Computed values

crystal; system; functional; average Pd–O bond distance to the ligand [Å]; d_avg(Pd–OH) [Å]; ⟨r(Pd–OH2)⟩ [Å]; count of donated hydrogen bonds to outer-sphere water; number of HOH···solute hydrogen bonds from the outer waters
[Pd(NO3)(OH)(H2O)2] dissolved in water; "square planar, singlet, ligand bound by 1 O; ligand, in any protonation state: nitrate"; B3LYP-D4/C-PCM with 12 explicit outer waters; 2.058; 1.987; 2.058; 4; 3